Computed values

| formula | symmetry | case | theory | remark | result |
|---|---|---|---|---|---|
| unsupported single-layer h-BN containing one B monovacancy (V_B) with a single Se atom on it | - | - | transition-state theory on RPBE-D3(0) on r2SCAN+rVV10 geometries | not checked against measurements; only between two bound sites, not for getting free; leaving the opening costs more; rough, by a factor of ten or more; no tunnelling | log₁₀(k/s⁻¹) for through-sheet barrier crossing from the landing site at 25 °C -45.2; log₁₀(k/s⁻¹) for through-sheet barrier crossing from the landing site at 400 °C -13.0 |
| cassiterite (tin(IV) oxide) | - | W interstitial | r2SCAN | - | r_min(W–O), charge state q = +4 1.86 Å; r_min(W–O), charge state q = +3 1.93 Å |
| bare Mo(110) | - | surface Mo atom (bonded to 10 Mo, and to B of the adsorbate; level with the adsorbate-free surface's top heavy atom) beside the adsorbed product of the step BCl3 → BCl2* + Cl*, coverage 0.89 per nm² | PBEsol ΔSCF on r2SCAN+rVV10 geometries | its lab check passed, but had no case like this; the product may have lower forms | EB(Mo 3d5/2) (EF = 0, calibrated to one experimental line) 227.52 eV; Mo 3d5/2 binding energy shift relative to the substrate peak -0.38 eV |
| Si-substituted Pbca ZrO₂ (antipolar orthorhombic), Si/(all cations) = 6.25% | - | +2% biaxial strain relative to the polar phase's (111) plane, lowest-energy orientation for this phase, one Zr₃₀Si₂O₆₄ SQS cell | r2SCAN+rVV10 | not checked against measurements | shortest pseudocubic lattice parameter 5.086 Å; middle pseudocubic lattice parameter 5.113 Å; longest pseudocubic lattice parameter 5.274 Å |
| rutile titanium(IV) oxide | P4₂/mnm, No. 136 | K substitutional on Ti, atoms exchanged with reservoirs of the pure elements | r2SCAN with HSE06 band edges | not converged with the cell's size; not checked against measurements | defect formation energy E^f for a mid-gap Fermi level 9.14 eV; lowest-formation-energy charge state at midgap -3 e |
| TiSi | Pnma | (110) surface, outer planes as cut: Ti/Ti/Si/Si at depths of 0.0/0.5/0.9/1.2 Å, axes: 6.5 × 3.6 × 5.0 Å | optB88-vdW//rev-vdW-DF2 | not checked against measurements | workfunction 3.7 eV |
| monoclinic zirconium(IV) oxide | P2₁/c, No. 14 | F substitutional on O complexed with the F interstitial, charge-state-specific ground-state geometry | HSE06 | the supercell may bias an open shell's anisotropy; not checked against measurements | formation energy shift per percent of tensile biaxial (001) strain, q = -1, at EF = EV -45 meV/%; dE^f/dε under [100] uniaxial tension, charge state -1, EF = EV 5 meV/% |
| clean Ge(001)-2x1 | - | reaction PH3(g) → PH2* + H* (dissociative adsorption; PH2 goes to the Ga atom and H to the Ge atom) at the two atoms of one dimer (bare Ge and bare Ga), 2.56 nm² simulation cell | r2SCAN+rVV10 | - | d(P–Ga) at the TS (bond formed) 2.40 Å; d(H–Ge) at the TS (bond formed) 1.83 Å; TS bond length of the P–H bond that is cleaved 1.72 Å; lower limit of the transition-state imaginary frequency 867 cm-1 |
| amorphous Si₄₄N₆₂H₂₆ (a model of SiN:H at 20 at.% H concentration) | - | reaction Si-N + H2O → Si-OH + H-N of one molecule with one Si-N bond, one representative bond, d(Si–N) = 1.8 Å, forming ∠Si–N–Si = 113° and 140°, attacked Si bound to 4 N, leaving N to 3 Si | r2SCAN on r2SCAN+rVV10 geometries | not checked against measurements; the glass is a bond-switching model; includes a lasting rearrangement of the glass | E(pre-reaction complex) − E(empty glass) − E(free molecule) -0.07 eV |
| a-InGaZnO₄ functionalized with OH at 6.9 groups/nm² | - | Cl atom (bonded to Ta; Cl-Ta 2.29 Å; one of 2 alike) of intact adsorbed TaCl5, θ = 0.86 nm⁻² | HSE06 ΔSCF on r2SCAN+rVV10 geometries | not checked against measurements; one small patch, and a learned potential made the glass; the surface is metastable, as it has a lower form; at best metastable, as a reacted form is lower; a bond of the surface opens | Cl 2p3/2 core-electron binding energy shift (ΔCEBE) from Cl attached to Ta by a bond of 2.32 Å in gaseous TaCl₅ -1.55 eV |
| alpha-quartz SiO2 | P3221 | N on O's site next to P on Si's site, charge +1, spin 1/2, about C1 symmetry, nucleus: O with 1 P at 1.53 Å and 1 Si at 1.68 Å, 2.67 Å from the atom with the most spin | r2SCAN on HSE06 geometries | in a test radical the isotropic part was over 25% off the all-electron value | ¹⁷O hyperfine coupling (Axx + Ayy + Azz)/3 1.64 MHz; ¹⁷O axial hyperfine parameter b with A∥ = a + 2b -1.30 MHz |
| gaseous Ta(OMe)3 | - | name: trimethoxotantalum | ωB97X-D3(BJ) | - | zero-point energy correction 3.402 eV |
| chlorinated (1̄11)-oriented slab of monoclinic HfO₂ with 9.2 × 10¹⁴ chlorine atoms per cm² | - | reaction Hf(OCH3)2* + Cl* + CH3OH(g) → Hf(OCH3)3* + HCl(g) at a top Hf atom (originally bonded to 4 O and 3 Cl), in-plane supercell area: 1.31 nm2 | ωB97M-V//r2SCAN+rVV10 | not checked against measurements; includes the strain of a crowded layer; may include a rearrangement of the surface | ΔE_uptake of the ligand -0.10 eV |
| a-Ta₂O₅ functionalized with OH at 4.7 groups/nm² | - | - | r2SCAN on r2SCAN+rVV10 geometries | one small patch, and a learned potential made the glass; the surface is metastable, as it has a lower form | out-of-plane electronic dielectric constant at the center of a thin slab 4.7 |
| COS adsorbed on bare C54-TiSi2(001) | - | coverage 0.64 per nm², intact | r2SCAN+rVV10 | partly dissociated, with a bond stretched by over 18%; the thin slab distorts; the surface is metastable, as it has a lower form | E_def(surface) 0.45 eV; adsorbate strain energy (distortion/interaction analysis) 3.79 eV; interaction energy of adsorbate and substrate frozen in their adsorbed geometries -6.80 eV; nonlocal vdW term of the adsorption energy -0.29 eV; zero-point energy change upon adsorption (ΔZPE) -0.01 eV; top harmonic vibrational wavenumber of the adsorbate 1196 cm-1 |
| perovskite SrTiO3 with 1 Hf for Ti in 4 formula units | - | (001) film clamped to the lattice of SrMoO3, space group P1, pseudocubic axes a ≤ b, single domain at 0 K and fixed strain | r2SCAN+rVV10 with PBEsol's Born charges and ε∞ | this method missed its lab check; for one orientation of the dopants; the cell is polar, so this may be a frozen ferroelectric's response; omits the quantum motion that keeps real SrTiO3 non-polar | average static dielectric constant 71.0; out-of-plane static dielectric constant 52.8; total (electronic + ionic) dielectric constant along a 77.8; b-axis static k value 82.5; static εr along c 52.8 |
| decomposition of surface-bound CH₂C(O)O to surface-bound CH₂CO and oxygen adatom on Pt(111) | - | - | optB88-vdW//rev-vdW-DF2 | the same calculation in rev-vdW-DF2 missed its lab check | forward barrier Ea,fwd, referenced to the adsorbed reactant 0.96 eV |
| aqueous cleavage of the Ge-O bond of GeH(GeH3)2-OH (a cluster model of germanium) by F⁻ | - | associative pathway, 3 additional explicit waters, etchant concentration 1 mol/L | PBE0-D3(BJ)/SMD//B3LYP-D4 | this method missed its lab check | Gibbs free energy of the reactant complex relative to the separated reactants at 25 °C 23.2 kJ mol⁻¹; G_rel of the 1st intermediate (adduct, T = 25 °C, referenced to separated reactants) 51.8 kJ mol⁻¹; Gibbs free energy of the second intermediate (adduct) relative to the separated reactants at 25 °C 77.4 kJ mol⁻¹; Gibbs free energy change from the separated reactants to the product complex at 25 °C 52.0 kJ mol⁻¹ |
| clean (0001) facet of Ru | - | reaction AlMe2(OiPr) → AlMe(OiPr)* + Me* (AlMe2(OiPr) = isopropoxodimethylaluminium) at a full inhibitor layer of acetic acid (bound by AcOH → C2H3O2* + ½ H2; 7.6 per nm²), 1.57 nm² periodic slab, gas held at 10 Pa | transition-state theory on r2SCAN+rVV10 | not checked against measurements; from a constrained structure, not a true saddle; with estimated vibrations | log10 of the prefactor of the reaction from the adsorbed state in s⁻¹ at 250 °C 13.1; base-10 logarithm of the unimolecular rate constant from the adsorbed state in s⁻¹ at 250 °C -29.6 |
| GaN (gallium mononitride) | - | F hopping between interstitial positions, path: the lowest for long-range travel along one line, charge -1 | PBEsol | a rival form or path lies close; not checked against measurements | lowest eigenvalue of the saddle-point elastic dipole tensor relative to the orientation-averaged ground state (positive for lattice expansion) -9.0 eV; ΔP2 (ΔP1 ≤ ΔP2 ≤ ΔP3), principal values of the saddle-point elastic dipole minus the orientation-averaged ground-state dipole, positive = expansive 9.0 eV; maximum eigenvalue of the elastic dipole difference P_saddle − ⟨Pgs⟩, with ⟨ ⟩ the average over orientations (positive = expansive) 9.0 eV |
| gaseous Al(Me-amd)3 | - | Me-amd: N,N'-dimethylacetamidinato | PBE0-D3(BJ) | - | minimum Al-N distance from the central atom to a ligand 1.988 Å; maximum Al-N distance between the central atom and its ligands 1.991 Å; IAO charge on the central Al 1.12 e; net atomic charge of the central aluminum atom by Bader partitioning 2.52 e |
| Si(100)-(2×1):H, one H per surface dimer atom | - | reaction Si-H* + GaMe3 → Si-GaMe2* + CH4 (ligand exchange on a hydrogen-ended surface), 1.18 nm² simulation cell | transition-state theory on ωB97M-V//r2SCAN+rVV10 | not checked against measurements | log10 of the rate constant in s⁻¹ from the adsorbed state at 300 °C 0.4; log10 of the rate constant in s⁻¹ from the adsorbed state at 400 °C 2.2 |
| the gas-phase ion-pair formation e⁻ + Ta(NtBu)(NEt2) → Ta(NtBu)⁻ + NEt2⁺ (rearranged) + e⁻ | - | - | PBE0-D3(BJ)//ωB97X-D3(BJ) | not checked against measurements | thermodynamic threshold (T = 0 K) 8.31 eV |
| GaAs (gallium monoarsenide) | F4̄3m, No. 216 | Cr on Ga's site at the Ga core of the 90° Shockley partial, Burgers vector 1/6⟨112⟩, line along ⟨110⟩, glide plane (111), core structure: glide set, with the double-period reconstruction, one defect per 16.0 Å of line | r2SCAN | - | Cr nearest-neighbour distance at the dislocation core (q = +1) 2.5 Å; q_Löwdin(Cr) at the dislocation core, defect charge q = +1 0.89 e; Hirshfeld-projected atomic moment of chromium at the dislocation core for defect charge +1 3.69 μ_B; core-centre distance of the minimum-energy site, charge +1 2.5 Å; excess Voronoi volume, in the undecorated dislocation core, of the lowest-energy site for defect charge +1 3.8 % |